First-principles data

uncovered (0001) face of cobalt, Ta atom (bonded to 5 Cl, and to 3 Co of the surface) of intact adsorbed TaCl5, at a coverage of 1.19/nm²; RPBE ΔSCF on r2SCAN+rVV10 geometries (remark: not checked against measurements; about the mean of a spin-split line; less sure for a transition metal in a compound); XPS chemical shift of Ta 4f7/2 vs. Ta bonded to 5 Cl in TaCl5(g) (adsorbate-free surface work function added): -4.61 eV